We ran r2SCAN+rVV10 on a Cl atom (bonded to 3 Ta of the surface) of the adsorbed product of the step AlCl3 → AlCl2* + Cl* on clean Ta(110) (θ = 0.81 nm⁻²) (remark: the product may have lower forms) and found that its shortest Cl–Ta bond length to the surface is 2.54 angstrom, its longest Cl–Ta bond length to the surface is 2.67 angstrom and its vertical position with respect to the top non-H surface atom prior to adsorption is 1.8 angstrom.